- Cd2GeSe4 (I-42m, no. 121): Boltzmann equation in r2SCAN+rVV10 ratio of coherence conductivity κ_c to total lattice thermal conductivity κ_L at 300 K (BTE with the r2SCAN functional) 2.48 %, ratio of maximum to minimum directional lattice thermal conductivity at 300 K from the Boltzmann transport equation with the r2SCAN functional 1.51, lowest principal lattice thermal conductivity at 300 K from the phonon Boltzmann equation with r2SCAN force constants 2.35 W/(m K), mean phonon Γ/ω at 300 K (r2SCAN BTE) 2.04 %, mean phonon thermal conductivity κ_ph at 300 K calculated using r2SCAN with van der Waals corrections 2.75 W/(m K)
- Cr5Si3 (I4/mcm, no. 140): r2SCAN meta-GGA G 124 GPa, tensile modulus 287 GPa
- SrCdBi2 (I4/mmm): r2SCAN meta-GGA volume per atom 31.8 A^3/atom
- irarsite (IrAsS) (P213): r2SCAN meta-GGA lightest principal electron mass 0.71 mₑ, maximum directional electron effective mass 0.71 mₑ, vertical energy gap from the conduction band edge to the next band up 0.58 eV, minimum interband spacing to the next-higher band over near-edge electron states 0.41 eV, energy separation between the CBM and the opposite-spin conduction band edge 0.00 eV, m_h* along the lightest direction 0.63 mₑ
- chalcopyrite silver gallium ditelluride, gap: HSE06, wavelength: 589, thickness: 500: r2SCAN with spin-orbit coupling, by independent particles and with the shift to HSE06's gap, at long wavelengths independent-particle refractive index with SOC in the long-wavelength limit 3.05, long-wavelength birefringence in the independent-particle approximation with spin-orbit coupling 0.000
- As3Pb (C2/m, no. 12): r2SCAN meta-GGA volume per atom 26.0 A^3/atom
- (101) AlTb2 surface (Pnma, no. 62): r2SCAN meta-GGA γ_surf 1.16 J/m^2
- C4NbTi4 (C2/m, no. 12): r2SCAN meta-GGA phonon-limited resistivity at 300 K along the most conductive direction (r2SCAN) 16.93 uOhm cm, ratio of the largest to the smallest principal resistivity calculated with r2SCAN 1.86, Ziman resistivity ρ_e-ph at T = 77 K (r²SCAN) 1.05 uOhm cm, temperature coefficient of the phonon-limited resistivity at 300 K 0.498 % per K, Drude mean free time of electrons at 300 K from the r2SCAN functional 22.9 fs, unscreened plasma frequency ω_p from the r²SCAN functional 3.24 eV